PBEsol gives diffusion of the interstitial H along the coincidence interface of Si-terminated CoSi2(111) with β-Si3N4(0001) (domain-matched at 4:1 surface unit cells, 0° twist, Si3N4 carrying strains of -1.2% and -1.2%) (remark: the same calculation in r2SCAN missed its lab check; an idealized interface; depends on the coverage, as the cell is narrow) a segregation energy from the same defect in bulk CoSi2 (negative if bound) of -1.41 eV. r2SCAN predicts that diffusion of the pair of substitutional Cl and a vacancy on Si sites along the Σ3 (112)[1-10] symmetric tilt grain boundary in fluorite CoSi2 (remark: not checked against measurements) has a segregation energy from the same defect in bulk CoSi2 (negative if bound) of -1.60 eV. PBEsol gives diffusion of the interstitial O along the coincidence interface of Si-terminated CoSi2(111) with Ta-terminated WC-type TaN(0001) (domain-matched at 7:12 surface unit cells, 10.9° twist, TaN carrying strains of -2.2% and -2.2%) (remark: the same calculation in r2SCAN missed its lab check; an idealized interface) a segregation energy from the same defect in bulk CoSi2 (negative if bound) of -1.64 eV.